First-principles data

Crystal; Symmetry; Case; Functional; Remark; Result
the gas-phase ligand exchange Co(acac)2 + SiH2I2 → Co(acac)I + SiH2IOC(CH3)(CHC(CH3)(O)); -; acac: acetylacetonate; ωB97X-D3(BJ); -; "transition-state entropy at 298 K and 1 bar (relative to the separated reactants, quartet path, step 2 of 2) -194.6 J/(mol K); zero-point contribution to the transition-state enthalpy (relative to the separated reactants, quartet path, step 2 of 2) 5.8 kJ/mol"
single Ti atom adsorbed on Ta(110) at a biaxial strain of −3%; -; -; r2SCAN+rVV10; "this method missed its lab check on metal adatoms; functionals disagree on its spin"; adsorption energy relative to the free atom (negative = bound) -4.653 eV
hydroxyl-terminated wurtzite ZnO(0001) with bridging OH at a surface density of 5.6 nm⁻²; -; "O atom (in CH3O; bonded to C, and to 3 Zn of the surface) of the adsorbed product of the step OH* + MeOH → OMe* + H2O, at a coverage of 0.92/nm²"; r2SCAN+rVV10; "the slab has an unscreened polarization field; the product may have lower forms"; "O–C bond length 1.40 Å; closest O–Zn contact distance to the surface 2.09 Å; d_max(O–Zn) to the surface 2.22 Å; height along the surface normal, measured from the adsorbate-free slab's topmost heavy atom 0.0 Å"
Rh(Me-amd)(CO) adsorbed on Si-terminated MnP-type RhSi(011) (axes b < a < c) precovered with 15.2 Si per nm²; -; 1.58 nm² cell, Me-amd: N,N'-dimethylacetamidinate; RPBE//rev-vdW-DF2; "the same calculation in rev-vdW-DF2 missed its lab check on clean surfaces; the surface itself rearranges; an adsorbed state may be short-lived"; "ΔEf (vs. Rh(s), CH₄(g), NH₃(g), H₂O(g), H₂(g)) 5.42 eV; ΔΔE_ads vs. clean surface (positive = weaker binding) -0.76 eV"
model 3 of the SiO₂/Si(001) interface; -; "O atom (bonded to 2 Si at 1.62 to 1.65 Å with an angle of 134°; 3.0 Å from the defect's centre; 1.3 Å into the amorphous SiO2 from the interface) at a Si dangling bond (backed by three Si, a centre of the Pb family) with B in place of the Si (charge 0; 1.2 Å into the Si from the interface) in a stack"; PBEsol ΔSCF on HSE06 geometries; "atoms' shifts narrowly missed their lab check; one small model of the interface"; "O 1s chemical shift relative to the same atom in the absence of the defect -0.05 eV; O 1s core-level shift in the initial-state approximation, with respect to the same atom in the absence of the defect -0.06 eV; O 1s chemical shift due to final-state effects, relative to the same atom in the defect-free system 0.01 eV"
cubic gallium(III) antimonide; F4̄3m, no. 216; primary Ga recoil, PKA bonded to 4 Sb, 144-atom supercell, T = 0 K, recoil about 3° off [100] and 53° from the direction to a bonded neighbor, impact parameter 2.0 Å with the Sb atom 4.7 Å ahead; RPBE molecular dynamics; not checked against measurements; TDE for any surviving defect 11.4 eV
the aqueous cleavage of the Si-O bond of Si(OH)3-OSi(OH)3 (a cluster model of SiO2) by water; -; 6 further explicit waters, in pure water, associative path; ωB97M-V/C-PCM//B3LYP-D4; this method missed its lab check; "complexation free energy at 25 °C (reactant complex minus separated reactants) -14.2 kJ/mol; free-energy difference at 25 °C (first intermediate, an adduct, minus separated reactants) 41.5 kJ/mol; Gibbs free energy of the second intermediate (adduct) relative to the separated reactants at 25 °C 71.6 kJ/mol; ΔG(INT3, adduct) vs. separated reactants at 25 °C 57.6 kJ/mol; ΔG(separated reactants → product complex) at 25 °C 15.8 kJ/mol"
β-trisilicon tetranitride; -; Ti–Si complex (Ti_Si–Si_N), charge +2, spin 3/2, on the N site with 3 Si at a mean 1.74 Å, about Cs symmetry, nucleus: N with 3 Si at 1.72 to 1.76 Å, 3.34 Å from the atom with the most spin, mean of 2 alike; PBEsol on HSE06 geometries; the ground state is unsure; "¹⁴N isotropic hyperfine coupling constant 4.80 MHz; dipolar hyperfine coupling T of ¹⁴N (A∥ = A_iso + 2T) 0.55 MHz; quadrupolar coupling constant CQ for nitrogen-14 -2.21 MHz; integrated spin magnetization in the atom's Voronoi volume 0.041 electrons"
a-InGaZnO (In:Ga:Zn = 3:1:1); -; "In atom (bonded to 4 O; 3.89 Å from the defect) at interstitial H (charge -1; as a hydroxyl; nearest metals Zn at 2.4 Å, In at 2.6 Å, Ga at 2.6 Å, In at 2.7 Å and In at 2.9 Å)"; HSE06 on r2SCAN geometries; "such values missed their lab check, which had only other elements; a learned potential made the glass; metals trap two of the electrons, and in HSE06 such forms are almost never as stable as charge +1; includes a lasting rearrangement of the glass"; ¹¹⁵In NMR quadrupolar coupling parameter C_Q 232 MHz
decomposition of adsorbed TiF₄ to adsorbed TiF₃ and adsorbed F on silicon-terminated C54 TiSi₂(111) with 17.6 preadsorbed hydrogen atoms per square nanometer; -; supercell area of 1.36 nm²; harmonic transition-state theory on rev-vdW-DF2; "this method missed its lab check on clean surfaces' barriers; the layer has a lower arrangement that the search missed; the surface itself rearranges; the layer rearranges into a higher form than its reference, and a lower one may exist; the search may have missed a lower arrangement of the layer; may include a further rebuilding of the surface; may be too fast, as any rise to the separated fragments isn't counted"; log10 of the reactive sticking probability at 300 °C, assuming no blocking by the layer -10.0
amorphous Ga-Zn oxide (Ga:Zn = 1:2); -; "Ga atom (with a share of the trapped electrons; neighbours O at 1.87, 1.89 and 1.93 Å; nearest metal Zn at 2.43 Å; 4.1 Å from the defect) at interstitial H (charge -1; as a hydroxyl; nearest metals Ga at 2.3 Å, Zn at 2.4 Å, Zn at 2.6 Å, Zn at 2.7 Å and Zn at 3.0 Å)"; r2SCAN ΔSCF; "not checked against measurements; a learned potential made the glass; metals trap two of the electrons, and in HSE06 such forms are almost never as stable as charge +1; includes a lasting rearrangement of the glass; without the cell's charged background, about 0.2 eV higher per unit of positive charge"; Ga 2p core-level binding energy shift relative to the Ga average in the defect-free film -0.96 eV
amorphous Al₂O₃ film on amorphous InGaZnO₄; -; "Al atom (bonded to 4 O at 1.76 to 1.83 Å; 2.7 Å from the defect's centre; 1.7 Å into the amorphous Al2O3 from the interface) at an O vacancy with added N (charge +4; spin moment 1 μB; 0.4 Å into the amorphous Al2O3 from the interface) in a stack"; HSE06 ΔSCF; "atoms' shifts narrowly missed their lab check; one small model of the interface; the mean of any spin-split line; includes a wider rearrangement of the stack; an unsure alignment; atoms move off their sites; the passivant doesn't stay bonded at the defect; the frozen core made Al's shifts 12% off in test molecules"; Al 2p chemical shift relative to the same atom in the absence of the defect 1.99 eV